WAs2 in Cmc21, (010) surface, 5.9 Å film
functional: HSE06
work function: 5.09 eV

TaIr5 (010) in Cmmm, thickness t = 11.6 Å
functional: r2SCAN+rVV10
work function: 5.08 eV

V7Ru (100) in I4/mmm, thickness t = 8.4 Å
functional: r²SCAN
work function: 4.77 eV

Mg3Y3Rh2Zn (10-10) in P-62m, thickness t = 6.4 Å
functional: SOGGA
work function: 3.17 eV